First-principles data

CoW (Pm-3m, no. 221) by LDA (remark: not the ground state) -> average DOS within approximately ±0.2 eV of the Fermi level 1.764 states/eV per atom, ⟨vF⟩ 3.511 10⁵ m/s, maximum atom-resolved spin moment 0.000 μ_B
Co3Pt (Pm-3m, no. 221), -2.4% isotropic strain within the (110) plane by PBEsol -> average DOS within approximately ±0.2 eV of the Fermi level 1.197 states/eV per atom, ⟨vF⟩ 3.131 10⁵ m/s, spin polarization around the Fermi energy -59.26 %, maximum atom-resolved spin moment 1.688 μ_B, μ_orb of the most magnetic element 0.067 μ_B, energy relative to the unstrained structure 21.68 meV/atom